DFT results

Sc3FeC4 (#71) was studied in DFT-HSE06 (remark: doubtful: it includes the strain energy of another functional's geometry), where its heat of formation equals -0.45 eV/atom. Experimentally, BaO2 (I4/mmm) has a formation enthalpy of -629.7 kJ/mol, or -2.175 eV/atom (298 K). Within AM05, BaO2 (#62) (remark: doubtful: it includes the strain energy of another functional's geometry) is found to have a heat of formation of -1.81 eV/atom. La2Cr4SiGe3C2 (I4mm) was studied in DFT-r2SCAN (remark: doubtful: it includes the strain energy of another functional's geometry), where its heat of formation equals -0.38 eV/atom. Within r2SCAN+D3(BJ)+SOC, Sc6BiSb2Se3 (C2/m) is found to have a heat of formation of -1.45 eV/atom. Within DFT-HSE06, Hf2Ti2N (#65) (remark: doubtful: it includes the strain energy of another functional's geometry) is found to have a heat of formation of -0.79 eV/atom. Within DFT-PBEsol, ZrTiPt2Si2 (#26) is found to have a heat of formation of -1.15 eV/atom. ordered PtS0.8Se1.2 (#156) was studied in HSE06+D3(BJ) (remark: doubtful: it relaxed to a cell whose proportions differ from the given one's by over 8%), where its heat of formation equals -0.49 eV/atom. Within optPBE-vdW, Y3Pd3Zn2Cd (#38) (remark: doubtful: it includes the strain energy of another functional's geometry) is found to have a heat of formation of -0.75 eV/atom. Within r2SCAN+SOC, Ga13CN (R3m) is found to have a heat of formation of 0.08 eV/atom. Within PET-MAD-S 1.6 (machine-learned potential), ordered Sc0.75Ga0.25N (#15) is found to have a heat of formation of -1.69 eV/atom. Within DFT-r2SCAN, LaYAg2 (#225) is found to have a heat of formation of -0.28 eV/atom. Ti3Ru (#63) was studied in SevenNet-0 (machine-learned potential), where its heat of formation equals -0.43 eV/atom.